Crystal  Space group  Case  Theory  Remark  Substitution energy [eV]
Y8CuAs3Te4  R-3m  selenium-for-tellurium substitution (site 1 of 2), 1 in 8  DFT (r2SCAN)  -  -0.6
β-lead(IV) oxide  -  selenium-for-oxygen substitution, 1 in 16  MACE-MPA-0 (machine-learned potential)  -  2.3
titanium trisulfide  P21/m  cobalt-for-titanium substitution, 1 in 8  vdW-DF-C09  doubtful: it includes the strain energy of another functional's geometry  4.8
Sr2Pt3AgSb4  C222  barium-for-strontium substitution, 1 in 6  OFR2  doubtful: it includes the strain energy of another functional's geometry  -0.3
ordered Zr0.75Ti0.25N  I4/mmm  oxygen-for-nitrogen substitution (next to 1 Ti and 5 Zr), 1 in 16  DFT (LDA)  doubtful: it includes the strain energy of another functional's geometry  -1.4
LaRhSn5  P4/mmm  indium-for-tin substitution (11-fold site), 1 in 20  PET-OMat-S (machine-learned potential)  -  -0.1
Zr3VTe8  R-3m  antimony-for-tellurium substitution (next to 1 V and 2 Zr), 1 in 16  MACE-MPA-0 (machine-learned potential)  doubtful: it includes the strain energy of another functional's geometry  1.3
Ca2Pd3Sb  P63/mmc  tin-for-antimony substitution, 1 in 6  DFT-PBEsol  -  0.2
ordered Sn0.0625Si0.4375Ge0.5  P-4m2  boron-for-silicon substitution (site 3 of 4), 1 in 14  SevenNet-0 (machine-learned potential)  -  1.1
orthorhombic AgCNS  Pnnm  Bi substituting for S, 1 in 8  TM  doubtful: it includes the strain energy of another functional's geometry  2.0
Nb3Mn7FeIn  P3m1  Sc substituting for Nb (next to 3 In, 12 Mn and 1 Nb), 1 in 9  GAM  doubtful: it includes the strain energy of another functional's geometry  0.5
Co8N  Fm-3m  phosphorus-for-nitrogen substitution, 1 in 4  r2SCAN+rVV10  doubtful: it includes the strain energy of another functional's geometry  1.5
WSnS2Se2  P-6m2  indium-for-tin substitution, 1 in 4  BEEF-vdW  doubtful: it relaxed to a cell whose proportions differ from the given one's by over 8%  0.0
Au4Si  C2221  tin-for-silicon substitution, 1 in 6  r2SCAN+SOC  doubtful: it includes the strain energy of another functional's geometry  0.5
Hf2TiCrN4  I-4m2  iron-for-chromium substitution, 1 in 4  DFT (r2SCAN)  doubtful  0.7
Pt2CuZn  P4/mmm  lithium-for-copper substitution, 1 in 8  BLYP  doubtful: it includes the strain energy of another functional's geometry  -1.3